Computed values

Calculations on the (001) facet of diamond-cubic Ge (Fd-3m, cubic) (4.3 Å film, hydrogen-capped) with DFT-PBE yield a distance between the film's outermost nuclei other than H of 2.782 Å and a shortest distance between two atoms other than H of 2.468 Å.
With DFT-r2SCAN, we obtain for the (110) surface of zinc-blende SiGe (F-43m) (4.0 Å film, hydrogen-capped) a distance between the film's outermost nuclei other than H of 1.917 Å and a shortest distance between two atoms other than H of 2.378 Å.
With DFT-PBEsol, we obtain for the (10-11) facet of ordered Si0.5Sn0.5 (R-3m, rhombohedral) (3.6 Å film, hydrogen-capped) a distance between the film's outermost nuclei other than H of 2.268 Å and a shortest distance between two atoms other than H of 2.420 Å.
With DFT-PBEsol, we obtain for the (11-20) surface of SnSi3 (P3m1) (4.0 Å film, hydrogen-capped) a distance between the film's outermost nuclei other than H of 2.127 Å and a shortest distance between two atoms other than H of 2.342 Å.
Calculations on the (100) facet of ordered Sn0.25Si0.25Ge0.5 (C2/m, monoclinic) (20.5 Å film, hydrogen-capped) with DFT-PBE yield a distance between the film's outermost nuclei other than H of 17.98 Å and a shortest distance between two atoms other than H of 2.417 Å.
Calculations on the (001) facet of ordered Sn0.25Ge0.75 (C2/m, monoclinic) (21.5 Å film, hydrogen-capped) with DFT-PBEsol yield a distance between the film's outermost nuclei other than H of 20.20 Å and a shortest distance between two atoms other than H of 2.481 Å.
Calculations on the (100) facet of Ge3Si2Sn (I-4m2, tetragonal) (8.1 Å film, hydrogen-capped) with DFT-PBEsol yield a distance between the film's outermost nuclei other than H of 6.212 Å and a shortest distance between two atoms other than H of 2.389 Å.
Calculations on the (110) facet of cubic diamond (C) (11.4 Å film, hydrogen-capped) with DFT-PBE yield a distance between the film's outermost nuclei other than H of 10.05 Å and a shortest distance between two atoms other than H of 1.525 Å.
With DFT-PBE, we obtain for the (10-10) facet of 2H-CSi (16.1 Å film, hydrogen-capped) a distance between the film's outermost nuclei other than H of 14.23 Å and a shortest distance between two atoms other than H of 1.881 Å.
Calculations on the (10-10) facet of ordered Sn0.5Ge0.5 (P6_3mc, hexagonal) (3.7 Å film, hydrogen-capped) with DFT-PBEsol yield a distance between the film's outermost nuclei other than H of 1.196 Å and a shortest distance between two atoms other than H of 2.612 Å.
Calculations on the (11-20) facet of ordered Si0.5Ge0.25Sn0.25 (P3m1, trigonal) (4.1 Å film, hydrogen-capped) with DFT-PBEsol yield a distance between the film's outermost nuclei other than H of 2.099 Å and a shortest distance between two atoms other than H of 2.353 Å.
Calculations on the (100) facet of Ge2Si3Sn (Imm2, orthorhombic) (6.1 Å film, hydrogen-capped) with DFT-PBE yield a distance between the film's outermost nuclei other than H of 4.155 Å and a shortest distance between two atoms other than H of 2.357 Å.